Calculated properties

PtAu<sub>2</sub>Cl<sub>4</sub> in C2/m
functional: r2SCAN+rVV10
volume: 23 Å3/atom

SICl<sub>3</sub> in I-43m
functional: r2SCAN+D4
formation enthalpy: -0.1 eV atom⁻¹

LaCuZnP2 in P3m1
functional: r2SCAN+rVV10
bulk modulus K: 93 GPa

BiSc<sub>2</sub>Se<sub>3</sub>Br<sub>3</sub> in P2<sub>1</sub>/m
functional: r2SCAN+D4
formation enthalpy: -1.5 eV atom⁻¹

Cs3Ag2AuSb2 in C2/m
functional: r2SCAN meta-GGA
formation enthalpy: -0.5 eV atom⁻¹

Ti<sub>5</sub>CuSb<sub>3</sub> in P6<sub>3</sub>/mcm
functional: r2SCAN meta-GGA
volume: 17 Å3/atom

NdHo<sub>3</sub>S<sub>6</sub> in P2<sub>1</sub>/m
functional: r2SCAN meta-GGA
rigidity modulus: 38 GPa
Young's modulus (Y): 97 GPa

Na2Ag2Sn in Fdd2
functional: r2SCAN meta-GGA
volume: 25 Å3/atom

Cs2(N3)Br in P4/mbm
functional: HSE06 hybrid DFT
computed lowest direct bandgap: 5.27 eV

LiMgAgC4 in P2/c
functional: r2SCAN meta-GGA
net magnetic moment μ: 0.0 μ_B/atom

spinel NFO
functional: r2SCAN+U
calculated density: 5.17 g cm⁻³
formation energy with respect to competing phases: 121 meV atom⁻¹
expt.: density = 5.38 g/cm³ (theoretical (fully dense) density)

MnSO<sub>3</sub>F<sub>2</sub> in Cc
functional: r2SCAN+U
calculated density: 2.88 g cm⁻³
formation energy with respect to competing phases: 9 meV atom⁻¹